Relaxed structures from a DFT study of NH3 adsorbed on Ru(10-15) precovered with 1.2 dmpd per nm²

They can include metastable forms and reference structures, such as a clean host or a free molecule. Learned potentials proposed many of the starting structures, and made any amorphous part.

A slab (C14H25NRu100), relaxed in rev-vdW-DF2 with the first 50 atoms held:
140
Lattice="14.2115 0 0 -6.4626 11.9131 0 0 0 25" pbc="T T F"
Ru 7.378 0.919 6
Ru 6.086 3.301 6
Ru 4.793 5.684 6
Ru 3.501 8.067 6
Ru 2.208 10.449 6
Ru 0.273 0.148 6.134
Ru -1.02 2.53 6.134
Ru -2.312 4.913 6.134
Ru -3.605 7.296 6.134
Ru -4.897 9.678 6.134
Ru 4.793 1.058 6.803
Ru 3.501 3.441 6.803
Ru 2.208 5.824 6.803
Ru 0.916 8.206 6.803
Ru -0.377 10.589 6.803
Ru 11.899 0.287 6.937
Ru 10.607 2.67 6.937
Ru 9.314 5.053 6.937
Ru 8.022 7.435 6.937
Ru 6.729 9.818 6.937
Ru 2.208 1.198 7.607
Ru 0.916 3.581 7.607
Ru -0.377 5.963 7.607
Ru -1.669 8.346 7.607
Ru -2.962 10.729 7.607
Ru 9.314 0.427 7.741
Ru 8.022 2.81 7.741
Ru 6.729 5.192 7.741
Ru 5.437 7.575 7.741
Ru 4.144 9.957 7.741
Ru -0.377 1.338 8.411
Ru -1.669 3.72 8.411
Ru -2.962 6.103 8.411
Ru -4.254 8.485 8.411
Ru -5.547 10.868 8.411
Ru 6.729 0.567 8.544
Ru 5.437 2.949 8.544
Ru 4.144 5.332 8.544
Ru 2.852 7.714 8.544
Ru 1.559 10.097 8.544
Ru 11.25 1.477 9.214
Ru 9.957 3.86 9.214
Ru 8.665 6.242 9.214
Ru 7.372 8.625 9.214
Ru 6.08 11.008 9.214
Ru 4.144 0.706 9.348
Ru 2.852 3.089 9.348
Ru 1.559 5.471 9.348
Ru 0.267 7.854 9.348
Ru -1.026 10.237 9.348
Ru 8.67 1.623 10.017
Ru 7.379 3.999 10.021
Ru 6.087 6.386 10.018
Ru 4.79 8.772 10.021
Ru 3.502 11.15 10.017
Ru 1.561 0.85 10.118
Ru 0.27 3.229 10.121
Ru -1.021 5.609 10.119
Ru -2.311 8 10.117
Ru -3.6 10.377 10.117
Ru 6.077 1.759 10.795
Ru 4.785 4.147 10.772
Ru 3.499 6.518 10.771
Ru 2.201 8.903 10.796
Ru 0.91 11.288 10.792
Ru 10.592 5.743 10.938
Ru 9.299 8.129 10.934
Ru 8.004 10.512 10.937
Ru 13.176 0.991 10.961
Ru 11.892 3.355 10.962
Ru 3.467 1.878 11.619
Ru 2.187 4.271 11.633
Ru 0.878 6.649 11.619
Ru 10.581 1.116 11.72
Ru 9.285 3.497 11.73
Ru 7.983 5.878 11.717
Ru 6.695 8.253 11.717
Ru -0.394 9.032 11.655
Ru 5.409 10.643 11.731
Ru -1.692 11.426 11.655
Ru 0.868 2.014 12.349
Ru -0.428 4.397 12.349
Ru -1.681 6.792 12.317
Ru -2.957 9.191 12.317
Ru -4.274 11.568 12.317
Ru 7.959 1.242 12.48
Ru 6.693 3.624 12.467
Ru 5.417 6.023 12.457
Ru 4.101 8.402 12.466
Ru 2.795 10.761 12.48
Ru 12.59 2.204 13.137
Ru 11.289 4.612 13.112
Ru 10.036 6.963 13.144
Ru 8.722 9.382 13.143
Ru 7.435 11.714 13.111
Ru 0.313 10.963 13.23
Ru 5.479 1.41 13.263
Ru 4.17 3.789 13.292
Ru 2.866 6.194 13.29
Ru 1.585 8.587 13.263
H 11.202 0.634 14.792
N 11.509 1.604 14.943
H 10.661 2.176 15.032
C 10.094 5.782 14.997
C 7.755 10.068 14.992
C 4.367 2.652 15.154
H 9.096 5.362 15.162
C 2.015 6.967 15.154
H 8.205 7.533 15.212
C 9.167 8.058 15.161
H 6.86 9.457 15.154
H 3.376 2.222 15.338
C 3.42 4.934 15.304
H 10.913 5.101 15.325
H 6.331 5.404 15.342
H 1.116 6.366 15.335
H 5.392 7.126 15.344
C -3.879 7.194 15.259
H -2.127 8.512 15.297
C -5.141 9.506 15.26
H -3.086 10.271 15.3
H 7.622 11.126 15.318
C 4.59 4.072 15.383
H 2.46 4.411 15.404
C 3.329 6.385 15.383
H 5.191 1.982 15.482
H 1.897 8.022 15.484
H -1.8 6.811 15.629
H -4.344 11.461 15.64
H 6.685 3.706 15.667
H 4.156 8.344 15.669
H 12.05 1.661 15.811
C -2.53 7.619 15.791
C -4.055 10.411 15.796
C 5.957 4.51 15.857
C 4.438 7.296 15.858
H 5.942 4.714 16.942
H 4.601 7.173 16.944
H -2.59 7.821 16.876
H -3.916 10.245 16.879

A slab (C14H25NRu100), relaxed in rev-vdW-DF2 with the first 50 atoms held:
140
Lattice="14.2115 0 0 -6.4626 11.9131 0 0 0 25" pbc="T T F"
Ru 7.378 0.919 6
Ru 6.086 3.301 6
Ru 4.793 5.684 6
Ru 3.501 8.067 6
Ru 2.208 10.449 6
Ru 0.273 0.148 6.134
Ru -1.02 2.53 6.134
Ru -2.312 4.913 6.134
Ru -3.605 7.296 6.134
Ru -4.897 9.678 6.134
Ru 4.793 1.058 6.803
Ru 3.501 3.441 6.803
Ru 2.208 5.824 6.803
Ru 0.916 8.206 6.803
Ru -0.377 10.589 6.803
Ru 11.899 0.287 6.937
Ru 10.607 2.67 6.937
Ru 9.314 5.053 6.937
Ru 8.022 7.435 6.937
Ru 6.729 9.818 6.937
Ru 2.208 1.198 7.607
Ru 0.916 3.581 7.607
Ru -0.377 5.963 7.607
Ru -1.669 8.346 7.607
Ru -2.962 10.729 7.607
Ru 9.314 0.427 7.741
Ru 8.022 2.81 7.741
Ru 6.729 5.192 7.741
Ru 5.437 7.575 7.741
Ru 4.144 9.957 7.741
Ru -0.377 1.338 8.411
Ru -1.669 3.72 8.411
Ru -2.962 6.103 8.411
Ru -4.254 8.485 8.411
Ru -5.547 10.868 8.411
Ru 6.729 0.567 8.544
Ru 5.437 2.949 8.544
Ru 4.144 5.332 8.544
Ru 2.852 7.714 8.544
Ru 1.559 10.097 8.544
Ru 11.25 1.477 9.214
Ru 9.957 3.86 9.214
Ru 8.665 6.242 9.214
Ru 7.372 8.625 9.214
Ru 6.08 11.008 9.214
Ru 4.144 0.706 9.348
Ru 2.852 3.089 9.348
Ru 1.559 5.471 9.348
Ru 0.267 7.854 9.348
Ru -1.026 10.237 9.348
Ru 8.669 1.619 10.02
Ru 7.382 4.005 10.02
Ru 6.08 6.388 10.018
Ru 4.793 8.771 10.016
Ru 3.503 11.149 10.017
Ru 1.565 0.849 10.12
Ru 0.268 3.227 10.12
Ru -1.016 5.613 10.122
Ru -2.31 7.997 10.118
Ru -3.606 10.376 10.116
Ru 6.077 1.764 10.772
Ru 4.789 4.138 10.772
Ru 3.492 6.521 10.796
Ru 2.204 8.904 10.794
Ru 0.908 11.287 10.794
Ru 10.595 5.746 10.937
Ru 9.297 8.129 10.932
Ru 8.007 10.513 10.938
Ru 13.178 0.988 10.961
Ru 11.892 3.353 10.958
Ru 3.478 1.89 11.634
Ru 2.17 4.268 11.62
Ru -1.7 11.411 11.619
Ru 10.577 1.113 11.723
Ru 9.282 3.496 11.727
Ru 7.984 5.878 11.715
Ru 0.893 6.648 11.657
Ru 6.698 8.256 11.719
Ru -0.4 9.042 11.656
Ru 5.414 10.645 11.728
Ru 0.868 2.014 12.348
Ru -1.678 6.79 12.32
Ru -2.958 9.187 12.318
Ru -4.268 11.569 12.318
Ru -0.433 4.395 12.352
Ru 7.99 1.244 12.464
Ru 6.71 3.639 12.455
Ru 5.394 6.018 12.467
Ru 4.085 8.379 12.48
Ru 2.79 10.772 12.48
Ru 12.591 2.203 13.135
Ru 11.282 4.607 13.111
Ru 10.031 6.959 13.142
Ru 8.719 9.378 13.142
Ru 7.435 11.711 13.112
Ru 1.604 8.583 13.232
Ru 5.468 1.415 13.299
Ru 4.159 3.815 13.292
Ru 2.875 6.206 13.258
Ru 0.31 10.944 13.263
H 11.168 0.658 14.773
N 11.544 1.597 14.96
C 10.085 5.763 14.987
C 7.72 10.04 14.982
H 10.745 2.22 15.118
H 9.088 5.338 15.148
H 6.821 9.429 15.117
C 5.733 0.311 15.172
C 3.303 4.582 15.155
H 8.178 7.496 15.188
C 9.137 8.029 15.156
C 4.744 2.575 15.31
H 7.649 3.102 15.287
H 2.413 3.967 15.332
H 6.673 4.809 15.338
H 10.906 5.086 15.32
C 10.31 7.175 15.261
H -2.141 8.483 15.294
C 9.03 9.475 15.264
H -3.128 10.199 15.342
H 7.582 11.095 15.315
C 5.933 1.739 15.375
H 3.797 2.034 15.43
C 4.626 4.024 15.383
H -1.704 11.787 15.405
H 3.165 5.635 15.481
H 0.118 11.576 15.486
H 8.034 1.413 15.632
H -4.369 11.425 15.635
H 5.415 5.999 15.673
H -1.83 6.79 15.67
H 12.126 1.572 15.803
C 7.299 2.21 15.821
C -2.557 7.604 15.803
C -4.102 10.373 15.816
C 5.718 4.957 15.857
H 7.296 2.43 16.904
H 5.888 4.832 16.941
H -2.63 7.831 16.882
H -3.987 10.222 16.905

A slab (C14H25NRu100), relaxed in rev-vdW-DF2 with the first 50 atoms held:
140
Lattice="14.2115 0 0 -6.4626 11.9131 0 0 0 25" pbc="T T F"
Ru 7.378 0.919 6
Ru 6.086 3.301 6
Ru 4.793 5.684 6
Ru 3.501 8.067 6
Ru 2.208 10.449 6
Ru 0.273 0.148 6.134
Ru -1.02 2.53 6.134
Ru -2.312 4.913 6.134
Ru -3.605 7.296 6.134
Ru -4.897 9.678 6.134
Ru 4.793 1.058 6.803
Ru 3.501 3.441 6.803
Ru 2.208 5.824 6.803
Ru 0.916 8.206 6.803
Ru -0.377 10.589 6.803
Ru 11.899 0.287 6.937
Ru 10.607 2.67 6.937
Ru 9.314 5.053 6.937
Ru 8.022 7.435 6.937
Ru 6.729 9.818 6.937
Ru 2.208 1.198 7.607
Ru 0.916 3.581 7.607
Ru -0.377 5.963 7.607
Ru -1.669 8.346 7.607
Ru -2.962 10.729 7.607
Ru 9.314 0.427 7.741
Ru 8.022 2.81 7.741
Ru 6.729 5.192 7.741
Ru 5.437 7.575 7.741
Ru 4.144 9.957 7.741
Ru -0.377 1.338 8.411
Ru -1.669 3.72 8.411
Ru -2.962 6.103 8.411
Ru -4.254 8.485 8.411
Ru -5.547 10.868 8.411
Ru 6.729 0.567 8.544
Ru 5.437 2.949 8.544
Ru 4.144 5.332 8.544
Ru 2.852 7.714 8.544
Ru 1.559 10.097 8.544
Ru 11.25 1.477 9.214
Ru 9.957 3.86 9.214
Ru 8.665 6.242 9.214
Ru 7.372 8.625 9.214
Ru 6.08 11.008 9.214
Ru 4.144 0.706 9.348
Ru 2.852 3.089 9.348
Ru 1.559 5.471 9.348
Ru 0.267 7.854 9.348
Ru -1.026 10.237 9.348
Ru 8.667 1.624 10.021
Ru 7.38 4.002 10.017
Ru 6.085 6.388 10.017
Ru 4.794 8.764 10.021
Ru 3.502 11.152 10.018
Ru 1.566 0.852 10.117
Ru 0.277 3.229 10.117
Ru -1.024 5.615 10.118
Ru -2.315 7.994 10.121
Ru -3.606 10.374 10.118
Ru 6.079 1.755 10.796
Ru 4.787 4.141 10.792
Ru 3.492 6.524 10.795
Ru 2.2 8.912 10.772
Ru 0.914 11.283 10.771
Ru 13.176 0.981 10.934
Ru 11.881 3.365 10.938
Ru 8.006 10.508 10.937
Ru 10.591 5.756 10.961
Ru 9.307 8.121 10.962
Ru 0.881 6.643 11.62
Ru -0.398 9.036 11.633
Ru -1.708 11.414 11.618
Ru 10.572 1.105 11.717
Ru 3.484 1.884 11.655
Ru 9.287 3.495 11.731
Ru 2.185 4.279 11.655
Ru 7.997 5.88 11.72
Ru 6.7 8.262 11.73
Ru 5.398 10.644 11.717
Ru 0.92 2.043 12.317
Ru -0.396 4.42 12.317
Ru -1.718 6.779 12.349
Ru -3.012 9.162 12.349
Ru -4.266 11.557 12.317
Ru 7.978 1.254 12.467
Ru 6.672 3.613 12.48
Ru 5.373 6.008 12.48
Ru 4.108 8.389 12.467
Ru 2.832 10.788 12.457
Ru 12.6 2.234 13.143
Ru 11.312 4.566 13.112
Ru 10.005 6.969 13.137
Ru 8.704 9.378 13.112
Ru 7.451 11.728 13.143
Ru 4.191 3.816 13.23
Ru 5.461 1.439 13.263
Ru 2.894 6.177 13.264
Ru 1.585 8.556 13.292
Ru 0.279 10.96 13.29
H 8.792 5.365 14.923
N 8.91 6.385 14.941
H 7.97 6.795 14.878
C 11.635 2.919 14.994
C 7.509 10.546 14.996
C -0.583 11.729 15.15
H 12.084 0.384 15.212
C 13.046 0.908 15.161
H 10.74 2.309 15.157
C 1.79 7.426 15.159
H 6.511 10.125 15.161
C 0 0.044 15.259
H 1.753 1.359 15.294
C -1.261 2.356 15.26
H 0.794 3.119 15.3
H 11.503 3.977 15.321
H 0.801 6.992 15.348
C 0.831 9.704 15.304
H 8.327 9.862 15.322
H 3.737 10.191 15.329
H -1.479 11.124 15.325
C 2.006 8.848 15.382
H -0.125 9.176 15.403
C 0.734 11.153 15.384
H 2.792 11.91 15.358
H 5.755 0.87 15.48
H 2.619 6.761 15.486
H -0.462 4.311 15.638
H -4.386 11.571 15.631
H 8.009 1.204 15.681
H 4.105 8.496 15.659
C 1.349 0.468 15.79
C -0.175 3.26 15.795
H 9.347 6.663 15.824
C 3.372 9.296 15.849
C 8.296 0.158 15.867
H 1.289 0.673 16.875
H -0.036 3.096 16.879
H 3.361 9.504 16.934
H 8.455 0.031 16.954

A slab (C14H25NRu100), relaxed in rev-vdW-DF2 with the first 50 atoms held:
140
Lattice="14.2115 0 0 -6.4626 11.9131 0 0 0 25" pbc="T T F"
Ru 7.378 0.919 6
Ru 6.086 3.301 6
Ru 4.793 5.684 6
Ru 3.501 8.067 6
Ru 2.208 10.449 6
Ru 0.273 0.148 6.134
Ru -1.02 2.53 6.134
Ru -2.312 4.913 6.134
Ru -3.605 7.296 6.134
Ru -4.897 9.678 6.134
Ru 4.793 1.058 6.803
Ru 3.501 3.441 6.803
Ru 2.208 5.824 6.803
Ru 0.916 8.206 6.803
Ru -0.377 10.589 6.803
Ru 11.899 0.287 6.937
Ru 10.607 2.67 6.937
Ru 9.314 5.053 6.937
Ru 8.022 7.435 6.937
Ru 6.729 9.818 6.937
Ru 2.208 1.198 7.607
Ru 0.916 3.581 7.607
Ru -0.377 5.963 7.607
Ru -1.669 8.346 7.607
Ru -2.962 10.729 7.607
Ru 9.314 0.427 7.741
Ru 8.022 2.81 7.741
Ru 6.729 5.192 7.741
Ru 5.437 7.575 7.741
Ru 4.144 9.957 7.741
Ru -0.377 1.338 8.411
Ru -1.669 3.72 8.411
Ru -2.962 6.103 8.411
Ru -4.254 8.485 8.411
Ru -5.547 10.868 8.411
Ru 6.729 0.567 8.544
Ru 5.437 2.949 8.544
Ru 4.144 5.332 8.544
Ru 2.852 7.714 8.544
Ru 1.559 10.097 8.544
Ru 11.25 1.477 9.214
Ru 9.957 3.86 9.214
Ru 8.665 6.242 9.214
Ru 7.372 8.625 9.214
Ru 6.08 11.008 9.214
Ru 4.144 0.706 9.348
Ru 2.852 3.089 9.348
Ru 1.559 5.471 9.348
Ru 0.267 7.854 9.348
Ru -1.026 10.237 9.348
Ru 8.668 1.626 10.022
Ru 7.379 4.003 10.015
Ru 6.084 6.384 10.013
Ru 4.793 8.765 10.02
Ru 3.506 11.152 10.021
Ru 1.566 0.852 10.122
Ru 0.275 3.23 10.122
Ru -1.023 5.611 10.118
Ru -2.313 7.998 10.117
Ru -3.606 10.375 10.116
Ru 6.077 1.759 10.796
Ru 4.785 4.141 10.795
Ru 3.493 6.52 10.796
Ru 2.202 8.908 10.773
Ru 0.912 11.284 10.772
Ru 10.593 5.747 10.937
Ru 9.3 8.128 10.934
Ru 8.006 10.51 10.936
Ru 13.179 0.991 10.954
Ru 11.891 3.361 10.956
Ru 0.881 6.64 11.62
Ru -0.395 9.037 11.632
Ru -1.705 11.418 11.618
Ru 10.574 1.11 11.732
Ru 3.478 1.884 11.657
Ru 9.286 3.497 11.73
Ru 2.185 4.273 11.657
Ru 7.991 5.881 11.714
Ru 6.698 8.254 11.717
Ru 5.404 10.642 11.728
Ru -0.428 4.397 12.35
Ru -1.679 6.795 12.317
Ru -2.955 9.194 12.317
Ru -4.276 11.567 12.32
Ru 0.864 2.011 12.354
Ru 7.983 1.256 12.464
Ru 6.671 3.613 12.48
Ru 5.373 6.007 12.482
Ru 4.106 8.39 12.466
Ru 2.834 10.789 12.455
Ru 12.593 2.208 13.128
Ru 11.286 4.612 13.107
Ru 10.03 6.962 13.143
Ru 8.714 9.376 13.14
Ru 7.422 11.71 13.108
Ru 4.191 3.812 13.23
Ru 5.465 1.439 13.262
Ru 2.892 6.177 13.257
Ru 1.588 8.551 13.298
Ru 0.288 10.958 13.301
H 10.701 2.009 14.998
C 10.045 5.746 14.976
C 7.686 10.028 14.971
N 11.701 1.793 15.081
H 9.046 5.314 15.105
C 9.095 8.013 15.149
H 6.785 9.416 15.09
C 1.764 7.421 15.16
H 8.135 7.482 15.157
C -0.486 11.794 15.172
H 11.793 0.796 15.302
H 10.861 5.066 15.314
H 0.763 7.012 15.343
C 10.263 7.155 15.268
H -2.206 8.469 15.323
C 8.99 9.458 15.269
C 0.871 9.722 15.314
H 3.824 10.084 15.314
H 7.547 11.08 15.312
H 2.901 11.812 15.306
C 2.023 8.834 15.387
H -0.096 9.222 15.446
H -3.176 10.199 15.353
H -1.391 11.232 15.42
C 0.817 11.174 15.373
H 5.909 0.948 15.478
H 2.571 6.728 15.482
H 8.187 1.194 15.576
H -1.881 6.773 15.694
H 4.096 8.391 15.722
H -4.419 11.407 15.684
C 8.423 0.144 15.813
H 12.104 2.343 15.844
C -2.613 7.584 15.829
C -4.147 10.352 15.838
C 3.401 9.234 15.864
H 8.579 0.06 16.905
H -2.694 7.806 16.909
H 3.38 9.486 16.94
H -4.025 10.176 16.923
